BiPtGaSe4 (C2/m), no spin by r2SCAN+rVV10 -> volume 25 Å³/atom
BaMgO2 (C2/c), no spin by DFT (r2SCAN) -> volume 17 Å³/atom